Calculated properties

thermal ALD of Ru on Ru(0001) from Ru(Me-amd)2(CO)2, then O2, then CH3OH, doses: 10 Pa for 2 s then 100 Pa for 10 s then 100 Pa for 10 s, with 5 s purges, Me-amd: N,N'-dimethylacetamidinate | a mean-field microkinetic model on optB88-vdW//rev-vdW-DF2 (worse than guessing on published processes) (remark: this model missed its lab check; the model has no sink for the precursor's carbon, so any that stays limits growth) | bottom of the ALD process temperature window, scan of 50–400 °C 225 °C
gaseous SnMeBr2⁺, singlet, cation of: dibromo(methyl)tin | ωB97X-D3(BJ) | Hirshfeld partial charge on tin 0.76 e | charge on the methyl ligand from Hirshfeld population analysis 0.14 e | Hirshfeld net atomic charge on each bromine 0.05 e
InGaZnO4 (amorphous, low density, 4.75 g/cm³), Ga atom (bonded to 4 O; 3.19 Å from the defect) at an O vacancy holding one H (charge -1; as H on metal; the missing O was bonded to 2 In and 1 Zn; nearest metals Zn at 1.8 Å, In at 2.3 Å, In at 2.3 Å, Ga at 3.2 Å and Ga at 3.7 Å) | HSE06 on r²SCAN geometries (remark: such values missed their lab check; a learned potential made the glass; metals trap two of the electrons, and in HSE06 such forms are almost never as stable as charge +1) | gallium-71 quadrupolar coupling C_Q -18.2 MHz
gaseous CBr2, name: dibromomethylene | binary-encounter-Bethe (BEB) theory on Hartree-Fock orbitals with an ωB97M-V threshold (remark: not checked against measurements) | electron-impact total ionization cross section (TICS) at 10 eV 0.0654 Å² | electron-impact total ionization cross section (TICS) at 12 eV 0.479 Å² | electron-impact total ionization cross section (TICS) at 15 eV 1.77 Å² | electron-impact total ionization cross section (TICS) at 20 eV 4.19 Å² | electron-impact total ionization cross section (TICS) at 30 eV 7.14 Å² | electron-impact total ionization cross section (TICS) at 50 eV 9.28 Å²
single adatom of Ru on Mo(110) with one quarter of its top-layer sites taken by Pt | transition-state theory on PBEsol with r²SCAN+rVV10's prefactor (remark: not checked against measurements; the added element's arrangement is assumed; the prefactor is assumed, and may be tenfold off) | surface exchange rate per path for the adatom at 25 °C 1.5e-05 s⁻¹ | surface exchange rate per path for the adatom at 100 °C 0.039 s⁻¹ | surface exchange rate per path for the adatom at 250 °C 300 s⁻¹ | surface exchange rate per path for the adatom at 400 °C 43000 s⁻¹
N at the asymmetric 104° grain boundary (2 -3 5)/(-1 0 -1) in MnP-type NiSi, lowest arrangement found, 3.16 solute atoms per nm² | r²SCAN + Landauer transport (remark: this method missed its lab check on pure metals' clean boundaries; the solute changed the boundary's structure; a lower structure may exist; may depend on the cell's size; may not be converged) | segregation-induced change in GB specific resistance 0.49 fΩ m² | resistance-area product 2.42 fΩ m² | mean electron reflection probability for incidence from the (2 -3 5) grain 57.7 % | mean electron reflection probability for incidence from the (-1 0 -1) grain 60.8 % | Landauer conductance per unit cross-sectional area 0.2445 ×10¹⁵ S/m²
hydroxylated monoclinic HfO2 (-111) facet with 2.3 terminal OH and 2.3 μ-OH groups per nm², O atom (in HMoO3; bonded to Mo, and to Hf of the surface; one of 2 alike) of the adsorbed product of the step O-MoO2Cl* + H2O → O-MoO2(OH)* + HCl (earlier: MoO2Cl2 binds at O-H and loses Cl as HCl), coverage 0.76 per nm² | r²SCAN ΔSCF on r²SCAN+rVV10 geometries (remark: its lab check passed, but had no case like this; the product may have lower forms) | oxygen 1s ionisation energy referred to the adsorbate-free surface's vacuum level after calibration against a single measured line 535.88 eV | O 1s core-level shift with respect to the substrate line 0.67 eV | ΔBE_initial(O 1s) vs. substrate peak 0.83 eV | core-hole screening contribution to the O 1s BE shift relative to the substrate signal -0.16 eV
clean Si(001)-2x1, one Ga in the nearest non-bonded like site of the top layer, reaction PH3(g) → PH2* + H* (dissociative adsorption) at the two atoms of one dimer (bare Si and bare Si), 2.36 nm² cell | r²SCAN+rVV10 (remark: this method missed its lab check on barriers; the adsorbed state is at another site) | E_a from the adsorbed state 0.80 eV
NH2/H-terminated AlN(10-10) (one NH2 on each surface Al, one H on each surface N), band of the Al-N stretch of NH bonded to Al and Hf (mixed with the Hf-N stretch of NH bonded to Al and Hf; wag of NH2 bonded to Al and Hf; one mode per cell) at the reacting site after the step N-H* + HfCl4 → N-HfCl3* + HCl, 0.9 nm² cell | rev-vdW-DF2 (remark: the product may have lower forms) | wave number (harmonic) 821 cm^-1
rutile TiO2 with 1 Mg_Ti and 1 V_O per 8-f.u. cell, lowest arrangement found, (101) film clamped to the lattice of SnO2, space group P1, the ideal rutile cell's axes | DFT-LDA (remark: the same calculation in r2SCAN+rVV10 missed its lab check; for one orientation of the dopants; the cell is polar, so this may be a frozen ferroelectric's response; r2SCAN+rVV10 missed a lab check of how strain shifts anatase's soft mode; undoped rutile TiO2 comes out much too soft) | soft TO mode frequency for E ∥ a 78 cm^-1 | ω_soft (E ∥ b) 72 cm^-1 | soft-mode wavenumber along c 72 cm^-1 | ratio of the soft-mode dielectric strength to the ionic permittivity along a 0.20 | soft-mode dielectric strength normalised to the sum over all polar phonons (E ∥ b) 0.12 | fraction of the c-axis ionic permittivity due to the soft mode 0.29
the reaction CH4* → CH3* + H* on Mo/N-terminated β-Mo2N(001) | harmonic transition-state theory on optB88-vdW//rev-vdW-DF2 (remark: the same calculation in rev-vdW-DF2 missed its lab check on barriers) | log10 of the rate constant of the forward reaction in s⁻¹ at 200 °C 3.9 | log10 of the rate constant of the forward reaction in s⁻¹ at 300 °C 5.2 | log10 of the rate constant of the forward reaction in s⁻¹ at 400 °C 6.1 | log10(k_rev/s⁻¹) at 300 °C, per site at unit coverages 5.8 | log10 of the reactive uptake coefficient per gas-surface collision at T = 300 °C -6.4
H2 adsorbed on a (111) rhodium surface already carrying 2.5 ethylcyclopentadienyl ligands per square nanometer, 1.57 nm² cell | rev-vdW-DF2 (remark: an adsorbed state may be short-lived; it may split as it lands) | H–H bond length in the adsorbate 0.75 Å
the reaction Pt(CH3)3(Cp)* → Pt(CH3)3* + (Cp)* on Si-terminated PtSi(011) (axes b < a < c) | harmonic transition-state theory on rev-vdW-DF2 (remark: this method missed its lab check on barriers; the path may rise further; only an estimate, as no saddle converged) | log10 of the rate constant of the forward reaction in s⁻¹ at 200 °C 5.8 | log10 of the rate constant of the forward reaction in s⁻¹ at 300 °C 7.1 | log10 of the rate constant of the forward reaction in s⁻¹ at 400 °C 8.0 | log10(k_rev/s⁻¹) at 300 °C, per site at unit coverages -9.9 | log10 of the reactive uptake coefficient per gas-surface collision at T = 300 °C -3.9
Si-terminated TiSi(210) slab with SiHI adsorbed (bulk axes b < c < a) | rev-vdW-DF2 | net adsorbate charge (Bader partitioning of the electron density) -0.58 e | change in work function due to adsorption of one adsorbate per 0.97 nm² 0.10 eV | upper end of the adsorbate's harmonic vibrational spectrum 1630 cm^-1
OH-terminated α-cristobalite SiO2(101), 4.9 single SiOH/nm², reaction O-SiH3* + H2O2 → O-SiH2(OOH)* + H2 (co-reactant's ligand exchange; following O-H* + SiH3(NiPr2) → O-SiH3* + HNiPr2; the grafted Si is bonded to one O of the surface), 1.63 nm² cell | transition-state theory on HSE06-D3(BJ)//r²SCAN+rVV10 (remark: r2SCAN+rVV10 missed its lab check on barriers; a lower path may exist) | log₁₀ of the rate of crossing the barrier from the gas, per free site, in s⁻¹, at p = 1 Torr and T = 100 °C -8.3 | log₁₀ of the rate of crossing the barrier from the gas, per free site, in s⁻¹, at p = 1 Torr and T = 200 °C -6.6 | log₁₀ of the rate of crossing the barrier from the gas, per free site, in s⁻¹, at p = 1 Torr and T = 300 °C -5.6 | log₁₀ of the rate of crossing the barrier from the gas, per free site, in s⁻¹, at p = 1 Torr and T = 400 °C -4.8 | log10 k_ads→TS (k in s⁻¹) at 100 °C -5.4 | log10 k_ads→TS (k in s⁻¹) at 200 °C -2.0
the gas-phase reaction Zr(OMe)4 + H2O → Zr(OH)(OMe)3 + MeOH | ωB97M(2)//PBE0-D3(BJ) (remark: not checked against measurements) | reaction enthalpy ΔH_r at T = 298 K 10.3 kJ mol⁻¹
CH3NH2* → CH2NH2* + H* on the Si-terminated C54-TiSi2(111) surface | r²SCAN+rVV10//rev-vdW-DF2 (remark: not checked against measurements) | Δ_rE for separately adsorbed species 0.23 eV
bare (111)-oriented copper surface, Si atom (in C2H6ClSi; bonded to 2 C and Cl, and to 3 Cu of the surface) of reacted SiMe2Cl2 (split into C2H6ClSi (on Cu) and Cl (on Cu)), coverage 1.14 per nm² | PBEsol ΔSCF on r²SCAN+rVV10 geometries (remark: its lab check passed, but had no case like this; other products may be lower) | BE(Si 2p3/2) relative to the Fermi edge with single-line experimental calibration 100.39 eV
Lu-substituted AlN in the layered hexagonal phase, kept flat, with Lu at 33.3% cation-site occupancy, clamped to the wurtzite phase's (0001) plane at 0% biaxial strain, one quasi-random Al32Lu16N48 cell | r²SCAN (remark: not checked against measurements) | energy above the wurtzite film 324.4 meV per formula unit
Si (Fd-3m) doped with 0.781 at.% substitutional Al (3.9×10²⁰ cm⁻³), periodic array of neutral dopants, at the undoped r2SCAN lattice, no spin-orbit coupling | TASK on r²SCAN geometries (remark: not checked against measurements) | valence band maximum minus Fermi energy for the pristine crystal with an equal number of holes in the rigid-band picture 0.187 eV | g(E_F) of the undoped host in the rigid-band model at equal hole concentration 3.2e+21 per eV per cm³
amorphous indium gallium zinc oxide with an atomic ratio of In:Ga:Zn = 10:1:1, O atom (bonded to 4 In at 2.09 to 2.26 Å), defect-free, quenched sample 1 | LAK on r²SCAN geometries (remark: such values missed their lab check; a learned potential made the glass) | ¹⁷O quadrupolar coupling constant C_Q -1.89 MHz
monoclinic HfO2 (P21/c) alloyed with Sc and Ta at 3.12% and 3.12% of the metal sites, respectively, stress-free, one quasi-random Hf30ScTaO64 cell | r²SCAN+rVV10 | average Born effective charge of Sc 3.97 e | average Born effective charge of Hf 5.15 e | average Born effective charge of Ta 6.16 e | average Born effective charge of O -2.57 e
Ni2Si in Pnma, tungsten dopant on a nickel site, the 4c Ni site whose nearest neighbor is Si at 2.32 Å | GGA-PBEsol (remark: not checked against measurements) | E_f − E_f,min for W sites, Ni-rich limit bounded by zero native defect formation energy 0.35 eV | E_f − E_f,min for W sites, Si-rich limit bounded by zero native defect formation energy 0.00 eV | formation energy relative to the most stable W site, at the midpoint of the chemical potential range 0.00 eV
beta-Si3N4, complex of a phosphorus dopant on a silicon site and an oxygen dopant on a nitrogen site, charge +1, spin 1/2, on the N site with 3 Si at a mean 1.73 Å, about Cs symmetry, nucleus: Si with 4 N at 1.71 to 1.79 Å, 2.76 Å from the atom with the most spin, mean of 2 alike | PBEsol on HSE06 geometries (remark: this charge is never the stable one) | local spin population from Voronoi analysis 0.004 electrons
otherwise clean Si(001)-2×1, calculated in a cell of four dimers, reaction H* + H* → H2(g) (recombinative desorption) at neighbouring atoms of two dimers in one row (Si-H and Si-H), 1.18 nm² cell | rev-vdW-DF2//r²SCAN+rVV10 (remark: r2SCAN+rVV10 missed its lab check on barriers; a bare dimer is flat rather than buckled in some state; a state with two lone dangling bonds may have a lower, spin-polarized form; an unconfirmed saddle) | E_a 2.01 eV | E_b,rev referenced to the adsorbed products 0.07 eV
Si0.5Ge0.5(100) surface with OH on the Si atom and H on the Ge atom of every dimer, on alternating sides of the dimer row, etch step (*Ge)(*GeH)(*Si)Si(OH) + H2O(g) → (*GeH)(*Si)Si(OH)2 + *GeH (H2O breaking the Si-Ge back bond), at the Si that starts bonded to O at 1.66, Si at 2.36, Ge at 2.39 and Ge at 2.47 Å, whose 2.39 Å bond breaks, 1.22 nm² cell | r²SCAN+rVV10 (remark: one random arrangement of the alloy) | change in zero-point energy from the adsorbed reactant to the transition state -0.04 eV | ΔE_ZPE of the transition state vs. separated reactants 0.07 eV | zero-point energy correction to the adsorption energy prior to reaction 0.11 eV | zero-point energy correction to the reaction energy relative to the separated reactants 0.04 eV
hydroxylated m-ZrO2(-111) surface (4.5 bridging OH/nm²), tetrakis(dimethylamido)hafnium adsorbed on a full inhibitor layer of aniline (bound by aniline + OH* → C6H6N* + H2O; 2.3 per nm²), less one molecule per cell,, 1.33 nm² cell | transition-state theory on rev-vdW-DF2//r²SCAN+rVV10 (remark: not checked against measurements; with estimated vibrations) | E_a(molecular desorption, 250 °C) in the Arrhenius rate law 0.79 eV | log10 of the rate coefficient for molecular desorption in s⁻¹ at 150 °C 9.6 | log10 of the rate coefficient for molecular desorption in s⁻¹ at 250 °C 11.4 | log10 of the rate coefficient for molecular desorption in s⁻¹ at 350 °C 12.7
wurtzite AlN with Ca on 8.33% of the cation sites and Ta on 4.17% of the cation sites, stress-free, one quasi-random Al42Ca4Ta2N48 cell | DFT-LDA | longitudinal sound velocity v_33^D 9.31 km/s
the gas-phase dissociative electron attachment e⁻ + Sn(SiH3) → Sn⁻ + SiH3 | ωB97M-V//ωB97X-D3(BJ) (remark: not checked against measurements) | thermochemical onset at 0 K 1.07 eV
Ge(100)-(2×1), with one OH and one H on each dimer, and every OH on the same side of the row, Cl atom (in Cl3Hf; bonded to Hf; one of 3 alike) of the adsorbed product of the step O-H* + HfCl4 → O-HfCl3* + HCl, coverage 0.78 per nm² | r²SCAN ΔSCF on r²SCAN+rVV10 geometries (remark: not checked against measurements; the product may have lower forms) | Cl 2p3/2 XPS chemical shift referenced to the Cl atom bonded to Hf in the free HfCl4 molecule -3.20 eV | ΔBE_initial(Cl 2p3/2) vs. Cl bonded to Hf in HfCl4(g) -1.43 eV | screening contribution to the Cl 2p3/2 binding energy shift with respect to Cl bound to Hf in gaseous HfCl4 -1.77 eV
wurtzite ZnO with Sr on 16.7% of the cation sites, stress-free, one quasi-random Zn40Sr8O48 cell, single domain | DFT-LDA (remark: not checked against measurements) | stiffness coefficient C11 178 GPa | stiffness coefficient C12 117 GPa | stiffness coefficient C13 105 GPa | stiffness coefficient C33 173 GPa | stiffness coefficient C44 32 GPa
Si–Zr pair (neutral atoms, isolated), lowest electronic state found, spin-unrestricted | scalar-relativistic r²SCAN (remark: spin-contaminated, so the true ground state's may differ) | excess of α over β electrons at an interatomic distance of 2.2 Å 0.00